DFT results

formula & space group & method & result \\
\hline
Pd$_{8}$Te & I4/mmm, #139 & DFT (r2SCAN) & intermediate-to-maximum principal plasma frequency ratio 0.91; flat-surface absorptance averaged over the solar spectrum 29 %; visible light transmission (VLT) at 10 nm film thickness 24 %; plasmonic quality factor −ε$_{1}$/ε$_{2}$ at 633 nm 0.77; reflectance R at λ = 633 nm 70 %; reflectance difference between polarizations at 633 nm 1 points \\
Zn$_{3}$BeTe$_{4}$ & P-43m, #215 & r2SCAN+rVV10 & phonon thermal conductivity κ$_{ph}$ in the direction where it is highest, from the Boltzmann equation with r2SCAN at 300 K 16.42 W/m·K \\